compound & symmetry & system & functional & theoretical energy band gap [eV] & measured \\
\hline
CSiGe₂ & R3m & - & GGA-PBEsol & 0.00 & - \\
B6NP3Sb2 & P3m1 & - & GGA-PBEsol & 0.00 & - \\
2H-SnS₂ & P-3m1 & -2.4% (0001) biaxial strain & HSE06@PBE & 2.13 & unstrained SnS2 (hexagonal, P-3m1): band gap 2.3 eV \\
NbWS4 & P-6m2 & -1% biaxial strain in the (0001) plane & PBE+D3(BJ) & 0.00 & - \\